{"compound": "SiH4 adsorbed on bare Ni(100)", "system": "coverage 1.04 per nm², reacted: split into SiH (on Ni) and 3 × H (on Ni), 3 Si-H bonds opened", "method": "RPBE", "shortest bond from adsorbate Si to surface Ni [Å]": 2.22}
{"compound": "gas-phase dissociation AsH2Ph → AsHPh + H", "method": "PBE0-D3(BJ)//ωB97X-D3(BJ)", "remark": "not checked against measurements", "bond dissociation energy at 0 K [eV]": 2.84}